Relaxed structures from a DFT study of a Si vacancy near the interface of nitrided SiO2 on the polar faces of 4H-SiC

They can include metastable forms and reference structures, such as a clean host or a free molecule. Learned potentials proposed many of the starting structures, and made any amorphous part.

A periodic cell (C83H3N13O62Si121, charge +3, net moment 1 μB), relaxed in r2SCAN:
282
Lattice="11.0972 0 0 -0.4268 11.089 0 -0.4669 -0.38 26.8402" pbc="T T T"
C 7.921 0.77 0.316
C 2.012 2.057 0.7
C 6.346 6.526 0.744
C 3.301 7.303 0.696
C 0.224 7.933 0.657
C 10.105 2.911 0.781
N 4.974 1.39 0.904
C 1.211 5.043 0.872
N 8.379 8.797 0.891
N 5.46 9.596 0.92
N 10.535 10.965 0.89
N 7.079 3.639 0.951
N 4.185 4.291 0.98
N 9.243 5.823 1.026
N 2.457 10.256 0.96
Si 9.643 1.078 1.144
Si 7.168 10.107 1.092
Si 1.569 0.328 1.316
Si 6.647 1.937 1.276
Si 3.732 2.597 1.338
Si 5.058 7.872 1.252
Si 2.003 8.552 1.329
Si 10.066 9.273 1.275
Si 0.744 3.306 1.387
Si 8.764 4.127 1.401
Si 5.83 4.797 1.419
Si 2.94 5.522 1.411
Si 8.048 7.086 1.373
Si 4.149 10.776 1.35
Si -0.157 6.242 1.457
C 8.911 0.738 2.904
C 7.512 10.819 2.875
C 10.303 9.063 3.119
C 1.579 0.355 3.239
C 6.595 1.958 3.216
C 5.013 7.797 3.198
C 2.025 8.491 3.237
C 4.191 10.731 3.248
C 3.673 2.602 3.255
C 0.711 3.309 3.28
C 8.831 4.033 3.286
C 5.84 4.857 3.301
C 2.872 5.569 3.292
C -0.116 6.252 3.321
C 7.997 7.053 3.275
Si 6.319 0.224 3.878
Si 3.334 0.875 3.903
Si 8.311 2.311 3.889
Si 5.362 3.14 3.902
Si 2.453 3.842 3.92
Si 10.527 4.541 3.933
Si 7.552 5.272 3.93
Si 4.564 6.049 3.923
Si 1.586 6.786 3.917
Si 9.708 7.514 3.925
Si 3.724 9.019 3.883
Si 0.742 9.718 3.895
Si 0.589 1.657 4.01
Si 6.641 7.995 4.003
C 6.287 0.134 5.773
C 3.296 0.868 5.793
C 0.314 1.6 5.797
C 8.408 2.338 5.774
C 5.421 3.097 5.794
C 2.441 3.832 5.801
C 10.544 4.558 5.809
C 7.558 5.312 5.808
C 4.576 6.06 5.805
C 1.589 6.785 5.807
C 9.695 7.523 5.803
C 6.693 8.256 5.801
C 3.717 9.002 5.785
C 0.736 9.725 5.785
C 8.843 10.463 5.987
Si 1.602 0.337 6.432
Si 9.68 1.112 6.404
Si 6.7 1.859 6.426
Si 3.725 2.599 6.43
Si 0.736 3.357 6.439
Si 8.833 4.071 6.418
Si 5.849 4.817 6.441
Si 2.871 5.56 6.433
Si -0.12 6.293 6.427
Si 2.013 8.501 6.44
Si 10.139 9.231 6.435
Si 7.119 9.998 6.426
Si 4.149 10.724 6.423
Si 8.008 7.022 6.453
Si 4.966 7.774 6.456
C 1.587 0.359 8.297
C 9.697 1.108 8.287
C 6.706 1.858 8.31
C 3.732 2.599 8.303
C 0.738 3.331 8.304
C 8.829 4.081 8.286
C 5.85 4.818 8.322
C 2.88 5.556 8.307
C -0.129 6.299 8.3
C 7.985 7.037 8.327
C 4.993 7.771 8.329
C 2.011 8.504 8.334
C 10.131 9.245 8.332
C 7.118 9.982 8.319
C 4.143 10.723 8.316
Si 7.987 0.623 8.946
Si 2.038 2.074 8.91
Si 10.095 2.837 8.889
Si 1.169 5.092 8.913
Si -0.114 -0.115 8.954
Si 4.999 1.361 8.955
Si 7.134 3.587 8.951
Si 4.148 4.322 8.967
Si 9.275 5.795 8.954
Si 6.276 6.539 8.966
Si 3.289 7.271 8.981
Si 0.301 8.009 8.979
Si 8.418 8.766 8.96
Si 5.416 9.49 8.972
Si 2.437 10.226 8.975
C 10.087 2.835 10.733
C 7.99 0.63 10.839
C 4.993 1.364 10.845
C 2.048 2.063 10.769
C 7.141 3.595 10.84
C 1.168 5.104 10.769
C 9.274 5.798 10.849
C 8.416 8.778 10.848
C -0.107 -0.1 10.854
C 4.15 4.326 10.87
C 6.277 6.544 10.854
C 3.282 7.266 10.88
C 0.283 8.011 10.88
C 5.412 9.482 10.864
C 2.425 10.227 10.88
Si 0.728 3.338 11.179
Si 1.588 0.393 11.535
Si 9.709 1.143 11.461
Si 6.7 1.874 11.463
Si 3.705 2.602 11.491
Si 8.865 4.066 11.465
Si 5.866 4.823 11.503
Si 2.845 5.538 11.519
Si -0.121 6.274 11.52
Si 7.99 7.049 11.463
Si 4.986 7.752 11.522
Si 1.983 8.493 11.516
Si 10.119 9.279 11.503
Si 7.118 9.999 11.481
Si 4.138 10.729 11.491
C 0.747 3.314 12.901
C 6.69 1.882 13.323
C 8.005 7.056 13.32
C 9.731 1.165 13.351
C 3.697 2.61 13.389
C 8.911 4.044 13.374
C 5.914 4.83 13.406
C 2.832 5.498 13.448
C 4.975 7.722 13.432
C 1.974 8.48 13.39
C 10.118 9.309 13.403
C 7.113 10.006 13.36
C 4.141 10.712 13.372
C 1.598 0.41 13.512
C -0.12 6.242 13.463
Si 0.357 1.835 13.937
Si 2.213 3.736 13.932
Si -0.371 4.382 13.947
Si 6.255 0.164 13.983
Si 3.336 0.891 14.047
Si 8.407 2.359 13.957
Si 5.427 3.133 14.026
Si 7.667 5.333 13.956
Si 9.677 7.586 13.993
Si 6.702 8.265 14.006
Si 3.684 8.986 13.962
Si 8.804 10.552 13.976
Si 4.557 5.968 14.086
Si 1.569 6.735 14.124
Si 0.719 9.74 14.111
C 0.734 3.296 15.228
H 6.712 8.257 15.484
O 8.398 2.191 15.586
O 7.963 5.449 15.559
O 3.489 8.951 15.577
O 8.555 10.74 15.6
N 6.304 0.419 15.713
O 3.645 0.978 15.659
O 4.564 5.694 15.711
N 9.504 7.779 15.692
N 5.387 3.114 15.769
N 0.741 9.426 15.843
N 1.644 6.799 15.883
Si 7.928 0.756 16.228
Si 5.065 1.478 16.334
H 0.716 3.271 16.316
Si 2.143 8.441 16.336
Si 8.995 6.318 16.464
O 10.375 5.446 16.697
Si -0.625 8.781 16.733
Si 5.017 4.511 16.76
Si 0.621 6.255 17.209
O 6.131 5.175 17.734
O 0.037 7.687 17.74
O 7.917 0.873 17.795
O 3.885 3.95 17.808
O 8.232 6.769 17.777
O 9.744 9.698 17.841
O 4.915 1.552 17.941
O 2.611 8.406 17.851
O 1.173 5.655 18.622
Si 6.876 6.358 18.551
O 5.958 7.685 18.686
O 0.308 0.645 18.821
Si 3.985 2.631 18.766
O 2.524 1.998 18.988
Si 10.019 10.485 19.228
Si 7.626 0.398 19.307
O 6.049 10.339 19.348
Si 2.487 8.854 19.39
O 2.097 10.421 19.372
Si 1.741 0.736 19.578
O 9.028 -0.189 19.812
Si 5.549 8.835 19.756
O 7.437 5.834 19.961
Si 0.7 6.376 20.044
O 3.963 8.777 20.024
O 7.392 1.763 20.133
O 10.16 6.228 20.131
O 1.446 7.835 20.114
O 4.622 2.936 20.205
O -0.37 9.793 20.549
Si 8.815 5.546 20.764
O 8.925 3.921 20.874
O 1.435 0.84 21.18
O 6.245 8.42 21.151
Si 7.919 2.732 21.332
O 1.225 5.637 21.394
Si 5.117 2.649 21.711
Si 0.219 10.647 21.819
O 6.55 3.372 21.938
O 5.343 1.064 22.015
O 7.588 10.428 22.125
O 8.589 6.179 22.229
O 8.682 1.843 22.455
Si 6.603 9.211 22.495
O 10.537 0.021 22.765
O 3.998 3.129 22.765
O 1.252 9.865 22.801
Si 8.984 0.331 22.936
Si 1.32 5.779 22.991
O 5.298 9.836 23.216
Si 5.234 0.266 23.414
Si 7.737 6.645 23.493
O 2.377 6.917 23.452
O 7.324 8.194 23.487
O 1.84 4.379 23.583
O 6.41 5.726 23.669
O -0.08 6.137 23.712
O 3.693 0.23 23.833
Si 3.203 3.669 24.044
Si 2.031 10.345 24.14
O 8.609 0.07 24.509
O 6.106 1 24.597
O 4.214 4.687 24.806
Si 5.311 5.867 24.825
O 8.649 6.553 24.816
O 4.606 7.331 24.756
Si 3.004 7.533 24.792
O 2.58 9.066 24.951
O 1.508 0.122 25.128
O 2.666 2.54 25.088
Si 10.143 6.066 25.06
O -0.053 2.167 25.196
Si 7.549 0.969 25.339
O 8.259 2.461 25.272
O 10.012 4.496 25.491
Si 1.428 1.653 25.641
Si 9.73 2.932 25.77
O 2.531 6.709 26.133
O -0.249 7.138 26.105
O 6.159 5.856 26.211
H 0.786 4.673 26.621

A periodic cell (C83H3N13O62Si121, charge +4), relaxed in r2SCAN:
282
Lattice="11.0972 0 0 -0.4268 11.089 0 -0.4669 -0.38 26.8402" pbc="T T T"
C 7.974 0.701 0.457
C 2.008 2.059 0.709
C 6.319 6.489 0.738
C 3.239 7.284 0.681
C 0.146 7.961 0.739
Si 7.067 9.997 0.698
C 10.093 2.895 0.825
N 5.413 9.56 0.831
N 4.984 1.359 0.914
C 1.173 5.055 0.881
N 8.317 8.834 0.908
N 2.434 10.242 0.939
N 10.543 10.966 0.885
N 7.067 3.567 0.984
N 4.166 4.276 0.973
N 9.202 5.811 1.049
Si 4.995 7.806 1.249
Si 1.579 0.331 1.334
Si 9.72 1.074 1.305
Si 6.657 1.863 1.325
Si 3.733 2.583 1.34
Si 1.954 8.547 1.325
Si 4.107 10.763 1.339
Si 0.738 3.317 1.42
Si 8.745 4.102 1.438
Si 5.816 4.749 1.421
Si 2.911 5.504 1.417
Si 8.001 7.055 1.415
Si 10.01 9.349 1.352
Si -0.201 6.248 1.482
C 1.583 0.376 3.24
C 6.743 1.723 3.217
C 3.716 2.572 3.246
C 4.948 7.761 3.17
C 1.925 8.491 3.225
C 4.129 10.687 3.224
C 9.661 0.887 3.312
C 0.714 3.321 3.292
C 8.814 4.035 3.308
C 5.85 4.796 3.293
C 2.853 5.553 3.291
C -0.176 6.324 3.335
C 7.937 7.135 3.279
C 9.964 9.433 3.334
Si 3.66 8.98 3.848
Si 6.27 -0.011 3.885
Si 3.3 0.858 3.879
Si 0.335 1.59 3.906
Si 8.404 2.265 3.916
Si 5.435 3.035 3.885
Si 2.447 3.813 3.906
Si 10.518 4.562 3.926
Si 7.537 5.321 3.919
Si 4.565 6.036 3.893
Si 1.555 6.775 3.91
Si 9.635 7.597 3.947
Si 6.607 8.36 3.887
Si 0.732 9.772 3.902
C 9.25 10.602 4.007
C 8.943 10.511 5.519
C 6.288 0.117 5.771
C 3.304 0.858 5.776
C 0.325 1.61 5.78
C 8.409 2.342 5.791
C 5.442 3.073 5.775
C 2.456 3.825 5.79
C 10.547 4.561 5.803
C 7.557 5.322 5.795
C 4.584 6.055 5.78
C 1.583 6.781 5.798
C 9.68 7.531 5.811
C 6.696 8.276 5.774
C 3.711 8.988 5.758
C 0.748 9.732 5.779
Si 7.156 9.993 6.34
Si 1.599 0.367 6.405
Si 9.707 1.127 6.362
Si 6.709 1.846 6.411
Si 3.735 2.589 6.401
Si 0.748 3.34 6.404
Si 8.833 4.081 6.401
Si 5.853 4.811 6.407
Si 2.88 5.555 6.406
Si -0.127 6.292 6.411
Si 7.976 7.038 6.422
Si 4.99 7.773 6.413
Si 2.017 8.496 6.421
Si 10.141 9.243 6.384
Si 4.146 10.707 6.404
C 9.699 1.087 8.243
C 7.168 9.996 8.248
C 1.597 0.36 8.282
C 6.711 1.852 8.298
C 3.741 2.596 8.284
C 0.744 3.333 8.285
C 8.83 4.083 8.273
C 5.853 4.813 8.299
C 2.885 5.557 8.288
C -0.13 6.304 8.286
C 7.985 7.038 8.309
C 4.999 7.771 8.301
C 2.013 8.506 8.317
C 10.121 9.266 8.278
C 4.15 10.718 8.299
Si -0.104 -0.112 8.928
Si 8.001 0.621 8.919
Si 5.007 1.355 8.936
Si 2.046 2.075 8.89
Si 10.102 2.829 8.852
Si 7.138 3.583 8.931
Si 4.155 4.319 8.945
Si 1.174 5.091 8.89
Si 9.275 5.796 8.934
Si 6.28 6.536 8.941
Si 0.299 8.015 8.943
Si 8.427 8.764 8.928
Si 5.443 9.488 8.921
Si 3.298 7.271 8.956
Si 2.445 10.225 8.956
C 10.087 2.83 10.704
C -0.103 -0.099 10.832
C 7.994 0.63 10.817
C 4.996 1.364 10.828
C 2.053 2.064 10.755
C 7.143 3.596 10.823
C 1.169 5.109 10.751
C 9.275 5.798 10.832
C 6.279 6.543 10.834
C 8.421 8.78 10.821
C 5.428 9.485 10.826
C 4.152 4.327 10.852
C 3.286 7.269 10.86
C 0.279 8.017 10.851
C 2.43 10.227 10.863
Si 0.723 3.345 11.157
Si 9.709 1.146 11.444
Si 6.7 1.878 11.449
Si 8.864 4.068 11.447
Si 7.99 7.053 11.445
Si 1.589 0.396 11.521
Si 3.706 2.607 11.479
Si 5.864 4.826 11.491
Si 2.843 5.543 11.504
Si -0.124 6.281 11.502
Si 4.987 7.756 11.5
Si 1.98 8.497 11.498
Si 10.118 9.285 11.487
Si 7.122 10.003 11.463
Si 4.143 10.729 11.471
C 0.751 3.309 12.88
C 9.733 1.164 13.335
C 6.694 1.881 13.31
C 8.008 7.058 13.302
C 7.116 10.006 13.342
C 3.702 2.611 13.374
C 8.916 4.041 13.356
C 5.919 4.829 13.393
C 2.834 5.497 13.432
C -0.117 6.24 13.446
C 4.979 7.721 13.413
C 1.975 8.475 13.372
C 10.121 9.31 13.386
C 4.147 10.708 13.353
C 1.601 0.408 13.495
Si 0.356 1.837 13.925
Si 2.211 3.739 13.921
Si -0.37 4.385 13.937
Si 7.67 5.337 13.946
Si 6.257 0.165 13.976
Si 3.337 0.891 14.035
Si 8.408 2.36 13.95
Si 5.427 3.135 14.024
Si 9.676 7.591 13.986
Si 6.702 8.267 13.995
Si 3.682 8.986 13.951
Si 8.804 10.554 13.969
Si 4.555 5.968 14.08
Si 1.565 6.737 14.121
Si 0.718 9.74 14.104
C 0.732 3.299 15.213
O 7.968 5.452 15.545
H 6.712 8.261 15.473
O 3.648 0.975 15.644
O 8.401 2.191 15.576
O 3.487 8.945 15.563
O 8.555 10.743 15.59
N 6.306 0.42 15.702
O 4.554 5.684 15.701
N 9.503 7.784 15.681
N 5.386 3.114 15.765
N 0.742 9.423 15.83
N 1.641 6.797 15.878
Si 7.929 0.758 16.229
Si 5.064 1.475 16.329
H 0.713 3.275 16.3
Si 2.145 8.439 16.335
Si 8.992 6.324 16.461
O 10.371 5.45 16.688
Si -0.627 8.787 16.729
Si 5.017 4.51 16.765
Si 0.616 6.254 17.214
O 6.132 5.195 17.717
O 0.036 7.691 17.729
O 7.91 0.879 17.795
O 3.904 3.942 17.826
O 8.223 6.783 17.767
O 2.612 8.404 17.847
O 9.751 9.707 17.835
O 4.912 1.539 17.933
Si 6.869 6.374 18.55
O 1.156 5.657 18.632
O 5.953 7.699 18.695
O 0.279 0.661 18.831
Si 3.985 2.611 18.774
O 2.512 1.996 18.961
Si 10.007 10.487 19.234
Si 7.613 0.398 19.31
O 2.07 10.422 19.349
O 6.021 10.356 19.345
Si 2.472 8.859 19.387
Si 1.724 0.743 19.569
O 9.001 -0.224 19.808
Si 5.532 8.851 19.762
O 7.425 5.836 19.955
O 3.945 8.787 20.027
O 10.132 6.24 20.118
Si 0.672 6.387 20.054
O 1.429 7.84 20.107
O 7.397 1.756 20.151
O 4.614 2.861 20.226
O -0.379 9.808 20.56
Si 8.8 5.543 20.762
O 8.919 3.918 20.872
O 1.439 0.853 21.174
O 6.23 8.452 21.161
Si 7.911 2.737 21.346
O 1.16 5.664 21.424
Si 5.115 2.647 21.744
Si 0.217 10.669 21.823
O 6.54 3.397 21.931
O 5.396 1.087 22.127
O 8.57 6.161 22.234
O 7.588 10.445 22.161
O 8.655 1.862 22.499
Si 6.603 9.224 22.511
O 10.537 0.056 22.77
O 3.978 3.144 22.768
O 1.254 9.891 22.804
Si 8.984 0.35 22.964
Si 1.283 5.794 23.02
O 5.31 9.83 23.271
Si 5.248 0.257 23.5
Si 7.703 6.633 23.485
O 2.371 6.917 23.451
O 7.33 8.195 23.487
O 1.802 4.382 23.585
O 6.348 5.754 23.651
O -0.088 6.171 23.797
O 3.7 0.231 23.887
Si 3.168 3.677 24.042
Si 2.018 10.356 24.154
O 8.631 0.07 24.552
O 6.112 0.92 24.746
O 4.17 4.698 24.812
Si 5.276 5.866 24.836
O 8.586 6.515 24.823
O 4.568 7.332 24.841
Si 2.963 7.532 24.806
O 2.55 9.067 24.96
O 1.484 0.131 25.133
O 2.643 2.544 25.085
Si 10.088 6.08 25.112
O -0.073 2.179 25.221
O 8.241 2.452 25.342
Si 7.588 0.954 25.409
O 9.978 4.503 25.54
Si 1.411 1.659 25.653
Si 9.722 2.934 25.821
O 2.426 6.711 26.127
O 6.147 5.818 26.21
O -0.412 7.214 26.173
H 0.746 4.692 26.631

A periodic cell (C83H3N13O62Si121, charge +1, net moment 1 μB), relaxed in r2SCAN:
282
Lattice="11.0972 0 0 -0.4268 11.089 0 -0.4669 -0.38 26.8402" pbc="T T T"
C 7.978 0.697 0.473
C 2.013 2.058 0.721
C 3.25 7.285 0.697
Si 7.072 9.994 0.744
C 10.1 2.902 0.839
C 6.321 6.491 0.758
C 0.156 7.96 0.754
N 5.413 9.556 0.846
N 4.987 1.358 0.923
C 1.18 5.057 0.887
N 8.321 8.829 0.921
N 2.437 10.24 0.944
N 10.542 10.965 0.905
N 7.072 3.567 0.991
N 4.171 4.275 0.979
N 9.208 5.816 1.051
Si 5 7.806 1.287
Si 1.577 0.327 1.369
Si 9.726 1.08 1.359
Si 6.66 1.862 1.353
Si 3.739 2.581 1.368
Si 0.745 3.322 1.446
Si 5.821 4.746 1.445
Si 2.917 5.504 1.439
Si 8.005 7.057 1.443
Si 1.963 8.546 1.352
Si 10.019 9.341 1.399
Si 4.106 10.762 1.369
Si 8.752 4.107 1.463
Si -0.194 6.251 1.503
C 6.742 1.72 3.231
C 4.955 7.756 3.19
C 1.946 8.488 3.237
C 4.131 10.686 3.239
C 1.592 0.376 3.254
C 9.693 0.937 3.312
C 3.719 2.57 3.26
C 0.731 3.328 3.306
C 8.818 4.041 3.319
C 5.854 4.792 3.306
C 2.862 5.553 3.302
C -0.168 6.321 3.345
C 7.936 7.133 3.294
C 10.016 9.405 3.334
Si 6.281 -0.031 3.901
Si 3.299 0.853 3.9
Si 0.317 1.585 3.909
Si 8.417 2.257 3.92
Si 5.441 3.027 3.905
Si 2.451 3.814 3.925
Si 10.528 4.561 3.942
Si 7.542 5.324 3.939
Si 4.571 6.035 3.914
Si 1.563 6.778 3.926
Si 6.611 8.377 3.908
Si 3.665 8.976 3.868
Si 0.715 9.76 3.906
Si 9.642 7.609 3.95
C 9.235 10.599 4.018
C 8.925 10.504 5.571
C 6.287 0.112 5.782
C 3.308 0.857 5.787
C 0.327 1.608 5.786
C 8.418 2.334 5.795
C 5.447 3.07 5.785
C 2.46 3.824 5.801
C 10.551 4.561 5.811
C 7.561 5.319 5.807
C 4.586 6.052 5.793
C 1.586 6.781 5.807
C 9.684 7.538 5.815
C 6.693 8.271 5.788
C 3.713 8.986 5.77
C 0.751 9.731 5.785
Si 1.599 0.364 6.414
Si 9.717 1.106 6.381
Si 6.717 1.839 6.422
Si 3.739 2.586 6.417
Si 0.749 3.333 6.419
Si 8.837 4.073 6.414
Si 5.857 4.809 6.425
Si 2.881 5.554 6.424
Si -0.129 6.297 6.423
Si 7.98 7.041 6.434
Si 4.994 7.772 6.431
Si 2.016 8.5 6.435
Si 10.139 9.262 6.401
Si 7.175 9.995 6.351
Si 4.151 10.707 6.42
C 1.601 0.359 8.286
C 9.704 1.089 8.258
C 6.716 1.848 8.304
C 3.745 2.594 8.29
C 0.748 3.332 8.292
C 8.834 4.079 8.28
C 5.856 4.81 8.309
C 2.887 5.555 8.298
C -0.127 6.303 8.293
C 7.988 7.037 8.317
C 5.001 7.769 8.312
C 2.016 8.503 8.325
C 10.127 9.263 8.293
C 7.167 9.993 8.262
C 4.154 10.715 8.308
Si -0.102 -0.111 8.938
Si 8.004 0.62 8.929
Si 5.008 1.356 8.944
Si 2.046 2.074 8.896
Si 10.104 2.829 8.866
Si 7.139 3.582 8.94
Si 1.172 5.09 8.9
Si 9.275 5.796 8.941
Si 8.428 8.767 8.938
Si 5.445 9.489 8.932
Si 4.153 4.319 8.954
Si 6.28 6.537 8.951
Si 3.297 7.272 8.967
Si 0.3 8.017 8.953
Si 2.444 10.226 8.963
C 10.096 2.827 10.714
C -0.097 -0.103 10.84
C 8.001 0.626 10.826
C 5.003 1.359 10.835
C 2.055 2.063 10.754
C 7.147 3.59 10.83
C 1.174 5.102 10.757
C 9.28 5.794 10.838
C 6.284 6.537 10.841
C 8.426 8.774 10.83
C 5.432 9.48 10.835
C 4.156 4.322 10.859
C 3.289 7.265 10.868
C 0.288 8.014 10.86
C 2.436 10.223 10.869
Si 0.742 3.329 11.16
Si 9.72 1.137 11.442
Si 6.711 1.865 11.445
Si 8.875 4.057 11.444
Si 7.999 7.043 11.443
Si 1.601 0.389 11.511
Si 3.715 2.594 11.471
Si 5.875 4.815 11.485
Si 2.854 5.535 11.5
Si -0.112 6.272 11.497
Si 4.998 7.748 11.496
Si 1.994 8.49 11.496
Si 10.128 9.276 11.483
Si 7.133 9.994 11.459
Si 4.154 10.719 11.466
C 0.742 3.324 12.884
C 9.735 1.166 13.338
C 6.694 1.879 13.313
C 8.007 7.055 13.306
C 7.12 10.005 13.345
C 3.699 2.606 13.377
C 8.91 4.046 13.362
C 5.914 4.828 13.396
C 2.834 5.499 13.435
C 4.978 7.721 13.416
C 1.976 8.48 13.38
C 10.122 9.308 13.391
C 4.148 10.706 13.356
C 1.602 0.412 13.499
C -0.12 6.249 13.45
Si 0.367 1.834 13.909
Si 8.416 2.354 13.931
Si 2.222 3.731 13.9
Si -0.366 4.378 13.911
Si 7.671 5.327 13.932
Si 3.693 8.979 13.938
Si 6.265 0.156 13.954
Si 3.345 0.883 14.015
Si 5.433 3.124 13.996
Si 9.685 7.58 13.967
Si 6.708 8.261 13.978
Si 8.814 10.55 13.952
Si 4.562 5.962 14.058
Si 1.575 6.728 14.095
Si 0.727 9.74 14.081
C 0.743 3.296 15.206
O 7.958 5.452 15.548
H 6.718 8.256 15.459
O 3.65 0.966 15.64
O 8.4 2.19 15.571
O 3.495 8.938 15.562
O 8.564 10.736 15.588
N 6.311 0.409 15.698
O 4.565 5.687 15.699
N 9.511 7.777 15.679
N 5.387 3.105 15.757
N 0.744 9.428 15.83
N 1.637 6.793 15.875
Si 7.933 0.753 16.2
Si 5.068 1.466 16.302
H 0.727 3.271 16.295
Si 2.142 8.435 16.305
Si 8.99 6.322 16.444
Si 5.019 4.501 16.735
O 10.361 5.447 16.716
Si -0.618 8.78 16.71
Si 0.614 6.258 17.194
O 6.124 5.177 17.724
O 0.035 7.691 17.737
O 7.924 0.871 17.779
O 3.912 3.94 17.824
O 8.224 6.776 17.764
O 2.604 8.412 17.833
O 9.758 9.695 17.836
O 4.915 1.528 17.92
Si 6.869 6.361 18.529
O 1.153 5.662 18.63
Si 3.993 2.602 18.747
O 5.951 7.688 18.694
O 0.275 0.662 18.833
O 2.513 1.995 18.956
Si 10.006 10.48 19.221
Si 7.619 0.393 19.28
O 6.027 10.349 19.337
Si 2.469 8.858 19.363
O 2.068 10.424 19.359
Si 1.723 0.746 19.56
Si 5.53 8.846 19.747
O 9.002 -0.227 19.804
O 7.418 5.835 19.95
Si 0.668 6.394 20.036
O 3.943 8.79 20.012
O 7.397 1.746 20.137
O 10.125 6.243 20.121
O 1.431 7.847 20.108
O 4.607 2.835 20.218
O -0.381 9.815 20.562
Si 8.792 5.54 20.751
O 8.914 3.911 20.859
O 1.433 0.865 21.167
O 6.219 8.454 21.155
Si 7.905 2.728 21.33
O 1.149 5.677 21.419
Si 5.111 2.634 21.733
Si 0.215 10.681 21.819
O 6.535 3.392 21.911
O 5.409 1.082 22.134
O 8.564 6.142 22.231
O 7.598 10.431 22.161
O 8.643 1.856 22.488
Si 6.604 9.217 22.505
O 10.534 0.067 22.767
O 3.978 3.132 22.763
O 1.255 9.908 22.801
Si 8.978 0.349 22.971
Si 1.273 5.796 23.017
O 5.318 9.829 23.272
Si 5.262 0.257 23.513
Si 7.708 6.617 23.49
O 2.352 6.921 23.455
O 7.329 8.178 23.471
O 1.808 4.38 23.558
O 6.358 5.734 23.663
O -0.095 6.155 23.8
O 3.71 0.232 23.883
Si 3.166 3.671 24.038
Si 2.022 10.365 24.157
O 8.626 0.06 24.552
O 6.126 0.915 24.752
O 4.171 4.695 24.795
Si 5.276 5.865 24.841
O 8.596 6.518 24.821
O 4.569 7.33 24.785
Si 2.965 7.531 24.808
O 2.558 9.07 24.944
O 1.489 0.14 25.127
O 2.636 2.543 25.076
Si 10.093 6.073 25.134
O -0.069 2.178 25.23
O 8.255 2.432 25.348
Si 7.597 0.937 25.446
O 9.973 4.493 25.534
Si 1.412 1.66 25.68
Si 9.727 2.927 25.852
O 2.455 6.713 26.13
O 6.13 5.837 26.216
O -0.398 7.207 26.176
H 0.754 4.695 26.638
